DFT results

Compound  Symmetry  System  Method  Result
TaNbRu6  P4/mmm  +2.4% shear strain between [001] and [110]  r2SCAN meta-GGA  DOS within ~0.2 eV of E<sub>F</sub> 1.096 states/eV per atom; total energy per atom referenced to zero strain 4.973 meV/atom; tangential stress 4.448 GPa
half-Heusler MgCuSb  F-43m  -  PW91  DOS within ~0.2 eV of E<sub>F</sub> 0.148 states/eV per atom
Nb2ZrO6  Immm  -  DFT (PBEsol)  DOS within ~0.2 eV of E<sub>F</sub> 1.008 states/eV per atom
ThRu2  Fd-3m  -  DFT-LDA  DOS within ~0.2 eV of E<sub>F</sub> 1.182 states/eV per atom